Computed values

ScAlCO(01-12) grown on InI(010) was studied in r2SCAN+rVV10 with HSE06 band edges, where its valence band lineup (ScAlCO measured from InI) equals 0.517 eV and its conduction band lineup (ScAlCO measured from InI) equals 0.269 eV.
Within r2SCAN+rVV10 with HSE06 band edges, P2/c InTaO4(110) on I-42d ZnGeP2(110) is found to have a valence band lineup (InTaO4 measured from ZnGeP2) of -2.68 eV and a conduction band lineup (InTaO4 measured from ZnGeP2) of 0.807 eV.
Within r2SCAN+rVV10 with HSE06 band edges, SiO2(100) (P41212) grown on Ba2ZnN2(001) is found to have a valence band lineup (SiO2 measured from Ba2ZnN2) of -4.49 eV and a conduction band lineup (SiO2 measured from Ba2ZnN2) of 1.88 eV.
SmSI(0001) grown on SrS2(100) was studied in r2SCAN+rVV10 with HSE06 band edges (remark: 4f levels left out), where its valence band lineup (SmSI measured from SrS2) equals -2.01 eV and its conduction band lineup (SmSI measured from SrS2) equals -1.21 eV.
MnO2(100) grown on Ba2PbO4(001) was studied in r2SCAN+rVV10 with HSE06 band edges, where its valence band lineup (MnO2 measured from Ba2PbO4) equals -0.460 eV and its conduction band lineup (MnO2 measured from Ba2PbO4) equals -1.10 eV.
Ba2ZnAs2(010) grown on t-ZrO2(101) was studied in r2SCAN+rVV10 with HSE06 band edges, where its valence band lineup (Ba2ZnAs2 measured from ZrO2) equals 3.59 eV and its conduction band lineup (Ba2ZnAs2 measured from ZrO2) equals -0.981 eV.
Within r2SCAN+rVV10 with HSE06 band edges, SrTe(100) grown on ε-GaSe(0001) is found to have a valence band lineup (SrTe measured from GaSe) of 0.827 eV and a conduction band lineup (SrTe measured from GaSe) of 1.24 eV.
I4/mmm Ba2PbO4(001) on F-43m InP(110), fit 2 was studied in r2SCAN+rVV10 with HSE06 band edges, where its valence band lineup (Ba2PbO4 measured from InP) equals -1.56 eV and its conduction band lineup (Ba2PbO4 measured from InP) equals -0.536 eV.
CaF2(110) grown on Cu3VS4(110) was studied in r2SCAN+rVV10 with HSE06 band edges, where its valence band lineup (CaF2 measured from Cu3VS4) equals -4.75 eV and its conduction band lineup (CaF2 measured from Cu3VS4) equals 2.74 eV.
Within r2SCAN+rVV10 with HSE06 band edges, AlInN2(010) [wurtzite (10-10)] grown on CaHBr(001), fit 2 is found to have a valence band lineup (AlInN2 measured from CaHBr) of 1.95 eV and a conduction band lineup (AlInN2 measured from CaHBr) of -0.693 eV.
F-43m BN(110) on Pnnm PtO2(010) was studied in r2SCAN+rVV10 with HSE06 band edges, where its valence band lineup (BN measured from PtO2) equals -0.443 eV and its conduction band lineup (BN measured from PtO2) equals 3.24 eV.
BiAlO3(11-20) grown on YAlO3(001) was studied in r2SCAN+rVV10 with HSE06 band edges, where its valence band lineup (BiAlO3 measured from YAlO3) equals 0.523 eV and its conduction band lineup (BiAlO3 measured from YAlO3) equals -3.15 eV.
Na3OCl(110) grown on BeTe(110) was studied in r2SCAN+rVV10 with HSE06 band edges, where its valence band lineup (Na3OCl measured from BeTe) equals 0.670 eV and its conduction band lineup (Na3OCl measured from BeTe) equals 1.95 eV.
Within r2SCAN+rVV10 with HSE06 band edges, Sr3BiN(110) grown on ZrCoBi(110) is found to have a valence band lineup (Sr3BiN measured from ZrCoBi) of 0.0245 eV and a conduction band lineup (Sr3BiN measured from ZrCoBi) of -0.546 eV.
C2/c YNbO4(22-1) on R-3m Sb2Te3(0001), fit 2 was studied in r2SCAN+rVV10 with HSE06 band edges, where its valence band lineup (YNbO4 measured from Sb2Te3) equals -3.16 eV and its conduction band lineup (YNbO4 measured from Sb2Te3) equals 1.81 eV.
Within r2SCAN+rVV10 with HSE06 band edges, Fm-3m RbH(100) on Fm-3m MgO(100), fit 2 is found to have a valence band lineup (RbH measured from MgO) of 1.23 eV and a conduction band lineup (RbH measured from MgO) of -1.56 eV.
Within r2SCAN+rVV10 with HSE06 band edges, Cs2O(0001) grown on SrF2(111) is found to have a valence band lineup (Cs2O measured from SrF2) of 7.14 eV and a conduction band lineup (Cs2O measured from SrF2) of 0.340 eV.
RbI(100) grown on Ca2GeO4(100) was studied in r2SCAN+rVV10 with HSE06 band edges, where its valence band lineup (RbI measured from Ca2GeO4) equals 0.970 eV and its conduction band lineup (RbI measured from Ca2GeO4) equals 0.122 eV.
Within r2SCAN+rVV10 with HSE06 band edges, InSiTe3(0001) grown on Ba2TiO4(010) is found to have a valence band lineup (InSiTe3 measured from Ba2TiO4) of 0.420 eV and a conduction band lineup (InSiTe3 measured from Ba2TiO4) of -4.47 eV.
Within r2SCAN+rVV10 with HSE06 band edges, rhombohedral LaAlO3(11-20) grown on trigonal SiO2(10-10), fit 2 is found to have a valence band lineup (LaAlO3 measured from SiO2) of 1.75 eV and a conduction band lineup (LaAlO3 measured from SiO2) of -0.867 eV. When the interface of SiO2 with LaAlO3 is measured, the valence band offset is 2.5 eV (LaAlO3's edge is the higher).
Within r2SCAN+rVV10 with HSE06 band edges, Xe(110) grown on NbFeSb(110) is found to have a valence band lineup (Xe measured from NbFeSb) of -4.54 eV and a conduction band lineup (Xe measured from NbFeSb) of 1.18 eV.
CaMoO4(001) grown on BaTe(100) was studied in r2SCAN+rVV10 with HSE06 band edges, where its valence band lineup (CaMoO4 measured from BaTe) equals -3.80 eV and its conduction band lineup (CaMoO4 measured from BaTe) equals -1.02 eV.
Within r2SCAN+rVV10 with HSE06 band edges, ScNiBi(110) grown on CuGaS2(110) is found to have a valence band lineup (ScNiBi measured from CuGaS2) of 1.11 eV and a conduction band lineup (ScNiBi measured from CuGaS2) of -0.867 eV.
Within r2SCAN+rVV10 with HSE06 band edges, R-3m RbHoSe2(11-20) on R-3m NaInSe2(10-11) (remark: 4f levels left out) is found to have a valence band lineup (RbHoSe2 measured from NaInSe2) of 0.700 eV and a conduction band lineup (RbHoSe2 measured from NaInSe2) of 1.48 eV.